Simulation summary

With DSH+SOC, we obtain for Sr2AlNbO6 in I4/m a calculated smallest direct gap of 5.792 eV.

Calculations on ZrSn2S4Se2 in Cm (-0.75% biaxial strain in the (010) plane) with rVV10 yield a calculated smallest direct gap of 0.398 eV.

With DSH, we obtain for SrAu2O2 in I41/amd a calculated smallest direct gap of 3.087 eV.

Calculations on SrSbAsO6 in P312 (on the lattice of BaSbAsO6) with HSE06 yield a calculated smallest direct gap of 4.809 eV.